The Zn_Si–Zn_Si pair in c-Si (charge 0, spin 1, about D3d symmetry, nucleus: Si with 4 Si at 2.35 to 2.36 Å, 5.87 Å from the atom with the most spin, mean of 12 alike) was studied in hybrid DFT (HSE06) (remark: the ground state is unsure; probably depends on the cell's size), where its net spin within the atom's Voronoi cell equals 0.006 electrons and its local p-channel spin population (PAW-sphere projection) equals 0.003 electrons.